Calculated properties

formula; space group; case; functional; mean distance to the nearest neighbour [Å]; distance between the film's outermost nuclei [Å]; shortest distance between two atoms [Å]
cubic VWCr2; Fm-3m; (110)-oriented surface, 8.3-Å-thick slab; DFT-r2SCAN; 2.494; 6.186; 2.479